## monoclinic zirconium oxide (space group #14), S on the O site (S_{O}), charge +3, spin 1/2, on the O site with 3 Zr at a mean 2.09 Å, about C1 symmetry, nucleus: Zr with 7 O at 2.02 to 2.38 Å, 3.46 Å from the atom with the most spin
PBEsol on HSE06 geometries results
remark: this charge is never the stable one; the isotropic part is numerically unsure by about 3 MHz; the isotropic part lacks core polarization
isotropic component of the ⁹¹Zr hyperfine tensor: -5.93 MHz

## HfZrO₄ (hafnium zirconate) (space group #7), C–Ta defect pair (C_{O}–Ta_{Hf}), polar orthorhombic phase, Hf and Zr in alternate (001) planes, charge 0, spin 1/2, on the O site with 2 Hf and 1 Zr at a mean 2.11 Å, about C1 symmetry, nucleus: Zr with 6 O at 2.04 to 2.30 Å and 1 C at 2.26 Å, 2.26 Å from the atom with the most spin
HSE results
remark: hardly checked against measurements for such a metal; this charge is never the stable one; the isotropic part is numerically unsure by about 3 MHz; the isotropic part lacks core polarization
isotropic component of the ⁹¹Zr hyperfine tensor: 3.56 MHz

## zircon-type ZrSiO₄, La–vacancy defect pair (La_{Zr}–Va_{O}), charge 0, spin 1/2, about Cs symmetry, nucleus: Zr with 7 O at 2.06 to 2.26 Å, 3.17 Å from the atom with the most spin
PBEsol on HSE06 geometries results
remark: this charge is never the stable one; the isotropic part is numerically unsure by about 3 MHz; the isotropic part lacks core polarization
isotropic component of the ⁹¹Zr hyperfine tensor: 3.14 MHz